First-principles data

crystal; symmetry; case; theory; remark; result; measured
FeCoPI; -; sheet, +3% biaxial strain in its plane; optB88-vdW; doubtful; "energy difference ΔE with respect to the unstrained lattice 16.09 meV per atom; mean in-plane stress (σxx + σyy)/2 (negative in compression) 2.189 N/m"; -
Zr2TiS3Se3; R3; under uniaxial strain of -0.5% in the [11-20] direction; HSE06+D3; -; mean atomic volume 23.3 Å³/atom; -
PdNb2S6; C2/m; -; r2SCAN+D3(BJ); -; near-Fermi-level density of states (DOS, window half-width ≈ 0.2 eV) 0.139 states/eV per atom; -
Cs4Ag2AsP; Amm2; -; MACE-MPA-0+D3(BJ) (machine-learned potential); -; "G_Hill 10.00 GPa; Young's modulus (Voigt–Reuss–Hill average) 25.95 GPa; Poisson's ratio (Voigt–Reuss–Hill average) 0.297; vL (polycrystal) 2.588 km/s; vt (polycrystal) 1.390 km/s; θD from elastic constants 142.3 K"; -
PbMoO4; I4_1/amd; -; r²SCAN; -; bulk modulus B 70 GPa; PbMoO4 (wulfenite, I41/a): bulk modulus 70.8 GPa (single crystal, 298 K, adiabatic)
Cd4SSe2Te; Amm2; at p = 2 GPa; TASK; -; calculated minimum direct band gap 1.559 eV; -
AuSn4InSb4; P2; at p = 1.5 GPa; HSE; -; calculated band gap Eg 0.00 eV; -
ScNbMnFe; P4_2/mmc; -; LDA (VWN); -; "near-Fermi-level density of states (DOS, window half-width ≈ 0.2 eV) 1.066 states/eV per atom; largest local magnetic moment (spin contribution) 0.000 μB"; -
CsGdO2; P63/mmc; +3% biaxial strain in the (0001) plane; HSE; -; magnetic moment per atom 1.75 Bohr magnetons per atom; -
Ag4Si3; I4mm; -; r²SCAN; -; mean atomic volume 16.4 Å³/atom; -
Ag12Sn3Au; Fmm2; -; N12; doubtful: it includes the strain energy of another functional's geometry; formation enthalpy -0.08 eV per atom; -
Ca2BiNbO6; C2/m; -2% uniaxial strain along [010]; r²SCAN; -; mean atomic volume 13.8 Å³/atom; -
Cr3Ir7; C2/m; -; MACE-MPA-0 (machine-learned potential); -; lowest optical-branch frequency at the BZ center (negative for an imaginary mode) 98.74 cm⁻¹; -
Ca2ZrO4; I4/mmm; -; rigid-ion Morse (force field); -; lowest optical-branch frequency at the BZ center (negative for an imaginary mode) -99.41 cm⁻¹; -
BaLi2Ga; R-3m; -; GGA-PBEsol; -; mean atomic volume 26.4 Å³/atom; -
CaZrN2; R-3m; in the unit cell of SrZrN2; GW (G₀W₀@HSE06); -; calculated minimum direct band gap 2.316 eV; -